Compound	Symmetry	System	Method	Remark	Relaxed cleavage energy (sum over both faces) [J/m2]
cubic copper (Cu)	Fm-3m	cleavage fracture along a (111) sheet of H_i defects, H coverage 6.03 atoms nm⁻² or 1 per 3 primitive 1×1 cells, no net cell charge, cleavage through a 2.06 Å interlayer gap	PBEsol on rescaled r²SCAN geometries	not checked against measurements	2.65
Co	P63/mmc	cleavage through a sheet of Cd on Co sites in the (0001) plane, 4.78 Cd per nm² or 1 per 4 primitive cells of the plane, neutral cell, cut between atomic planes 1.98 Å apart	r²SCAN on rescaled PBEsol geometries	not checked against measurements	2.78
cubic aluminium (Al)	Fm-3m	(111) cleavage through a layer of substitutional Pt on Al sites, Pt coverage 3.63 atoms nm⁻² or 1 per 4 primitive 1×1 cells, no net cell charge, cleavage through a 2.30 Å interlayer gap	RPBE on rescaled r²SCAN geometries	not checked against measurements	1.503
hexagonal ruthenium metal (Ru)	P6₃/mmc	(0001) cleavage through a layer of substitutional Al on Ru sites, Al coverage 3.95 atoms nm⁻² or 1 per 4 primitive 1×1 cells, no net cell charge, cleavage through a 2.13 Å interlayer gap	r2SCAN meta-GGA	not checked against measurements	5.19